- ordered AgI0.75Cl0.25 [Pm-3m]: GW (G₀W₀@HSE06) calculated energy band gap 1.74 eV
- ordered Ba0.5Ca0.5NiSi [P4mm]: HSE06 calculated energy band gap 0.00 eV
- HfZr2GeO8 [Cmm2], lattice fixed to that of HfTi2GeO8: HSE06 calculated energy band gap 4.56 eV
- LaHfP2 [R-3m]: r2SCAN calculated energy band gap 0.00 eV
- GaNbO4 [F-43m]: DD-RSH-CAM calculated energy band gap 9.34 eV
- ordered In0.125Ga0.875Se0.75S0.25 [P3m1], under an applied pressure of 1.5 GPa: mTASK calculated energy band gap 2.19 eV
- PdInSn [F-43m]: HSE03 calculated energy band gap 0.00 eV
- CaEuPdPtGe6 [Amm2]: HSE06 calculated energy band gap 0.00 eV
- B1 zirconium carbide: HSEsol calculated energy band gap 0.00 eV
- RbAg2F3 [Immm], on the lattice of RbNa2F3: LDA calculated energy band gap 0.00 eV
- Cd3Pt4Cu [I4/mmm]: HSE06 calculated energy band gap 0.00 eV
- Ni2CuZn [C2/m]: HSE06 calculated energy band gap 0.00 eV
- PtS2 (platinum disulfide) [Fd-3m]: HSE06 calculated energy band gap 2.13 eV; vs experiment: PtS2 (P-3m1): band gap 0.95 eV
- AgSbSe [Pnma]: HSE06 calculated energy band gap 0.62 eV
- As5P3 [P3m1], +1% uniaxial strain along [11-20]: vdW-DF-cx calculated energy band gap 0.00 eV
- Ni2Te [Cmcm], +1% (010) biaxial strain: HSE06 calculated energy band gap 0.00 eV